Calculated properties

Compound	Case	Method	Remark	Net Ir growth per cycle (100 °C) [atoms/nm²]	Net Ir growth per cycle (200 °C) [atoms/nm²]	Net Ir growth per cycle (300 °C) [atoms/nm²]	Net Ir growth per cycle (400 °C) [atoms/nm²]
O₂-based thermal ALD of iridium on Ir(100) from the acetylacetonate precursor Ir(C₂H₄)₂(acac)	doses: 10 Pa for 2 s then 100 Pa for 10 s, with 5 s purges, acac: acetylacetonate	a mean-field microkinetic model on RPBE//rev-vdW-DF2 (worse than guessing on published processes)	this model missed its lab check; the precursor already loosens a ligand as it lands; the model has no sink for the precursor's carbon, so any that stays limits growth; etching; that may be false, as this functional puts deposition too far uphill; etching may be this functional's error	-20000	-1.2e+07	-8.8e+06	-6.5e+06